Computed values

r2SCAN+rVV10 gives the reaction C4H7O2* + H* → C3H8 + CO2* at a full inhibitor layer of butanoic acid (bound by nPrCOOH + OH* → C4H7O2* + H2O; 3.4 per nm²) on amorphous SiO2 film surface with an areal OH density of 4.1/nm² (1.45 nm² of surface per supercell) (remark: one patch of a glass that a learned potential made; the slab has a lower form) a H–C separation at the saddle point for the bond that forms of 1.23 Å, a transition-state distance of the cleaved C-C bond of 2.04 Å, a dTS(O–H) of the bond cleaved in the reaction of 1.52 Å and a lower bound on the saddle-point imaginary frequency of 646 cm-1.
r2SCAN+rVV10 gives ZrO2 in the tetragonal P42/nmc phase with 3.12% anion-site N substitution and compensating vacancies on 1.56% of the O sites (no applied stress or strain, modeled with a Zr32O61N2 cell) a volume per cation of 33.51 Å³.
HSE06 (partly with r2SCAN force constants) + T-matrix and Boltzmann transport predicts that a substitutional Gd impurity (Gd_Si) in diamond cubic silicon in Fd-3m, No. 227 (1E20 defects/cm3 of charge +1, Gd relaxes away from the ideal site, phonon scattering by carriers not included) (remark: the same calculation in r2SCAN missed its lab check on dopants that give free carriers; from a small supercell, whose images affect the defect strongly) has a phonon thermal conductivity kph at room temperature for a Casimir length of 20 nm of 11.4 W/mK, a phonon thermal conductivity kph at room temperature for a Casimir length of 100 nm of 18.8 W/mK and a phonon thermal conductivity kph at room temperature for a Casimir length of 1000 nm of 24.8 W/mK.
r2SCAN on r2SCAN+rVV10 geometries predicts that a C atom (bonded to 2 C and O) of intact adsorbed hexafluoroacetylacetone (enol) on uncovered (100) face of Si0.5Ge0.5, reconstructed into asymmetric dimers with primitive (2×2) periodicity (0.82 nm⁻² coverage) (remark: one random arrangement of the alloy) has a Bader atomic charge q(C) in the electronic ground state of 0.62 e.
BEEF-vdW on rescaled rev-vdW-DF2 geometries predicts that As in place of one Rh atom in the top plane of the Rh(111) surface (remark: the same calculation in rev-vdW-DF2 missed its lab check on pure metals) has an E_form(As_Rh) with respect to AsH3(g) − 3/2 H2(g) and solid Rh of -2.07 eV and a seg. energy (ref. like site at depth 4.3 Å, negative favors this site) of -1.31 eV.
ωB97M-V//ωB97X-D3(BJ) predicts that the gas-phase dissociation GeH(SiH3)⁺ (rearranged) → GeH + SiH3⁺ (remark: not checked against measurements) has a dissociation energy (T = 0 K) of 2.49 eV.
harmonic transition-state theory on optB88-vdW//rev-vdW-DF2 predicts that the reaction Ni(tmeda)(C2H4)Cl* → Ni(tmeda)Cl* + C2H4* on Al/Ni-terminated NiAl(110) (tmeda: tetramethylethylenediamine) (remark: the same calculation in rev-vdW-DF2 missed its lab check on barriers; a bond is so stretched that an adsorbate may be little more than its pieces; only an estimate, as no saddle converged) has a log10 k_fwd (s⁻¹) at 200 °C of 13.0, a log10 k_fwd (s⁻¹) at 300 °C of 13.1 and a log10 k_fwd (s⁻¹) at 400 °C of 13.1.
transition-state theory on optB88-vdW//r2SCAN+rVV10 predicts that the reaction [C4H10O3P]H* + Hf(MeCp)2Me(OMe) → [C4H10O3P]Hf(MeCp)2(OMe)* + CH4 (Hf(MeCp)2Me(OMe) = methoxo(methyl)bis(methylcyclopentadienyl)hafnium) at a full inhibitor layer of butylphosphonic acid (bound by BuPO3H2 + OH* → PC4H10O3* + H2O; 3.3 per nm²) on amorphous HfO2 with 6.7 OH per nm² (1.19 nm² cell, gas at 10 Pa) (remark: not checked against measurements; one patch of a glass that a learned potential made; other bonds change too; with estimated vibrations) has a log10 of the site-normalized net reaction rate in s⁻¹ at 150 °C, with competing channels neglected of -0.6, a log10 of the site-normalized net reaction rate in s⁻¹ at 250 °C, with competing channels neglected of -1.0 and a log10 of the site-normalized net reaction rate in s⁻¹ at 350 °C, with competing channels neglected of -1.2.